Computed values

At the DFT-r2SCAN level, the (114) surface of Sr3Zn4Ge4 (Immm) (ending in Ge over Ge and SrZn) shows a vacuum work function of 3.57 eV.

At the DFT-HSE06 level, a (0001)-oriented surface of rhombohedral Bi2Te3 (R-3m) (Te termination above Bi, from the bulk band edges) shows a CBM depth below vacuum of 4.43 eV. Experimentally, Bi2Te3 (R-3m) has an electron affinity of 5.2 eV.

According to r2SCAN+rVV10, the (101) surface of B2S3 (P21/c) (ending in S (out of BS) over B (out of BS), S, BS, B4S6, BS, S, BS, BS and S) has a direction-averaged surface stress (tensile positive) of -0.1 N/m.

According to DFT-HSE06, the (101) surface of CuAlSe2 (P42/m) (ending in Se over AlSe, from the bulk band edges) has an ionization potential of 6.52 eV.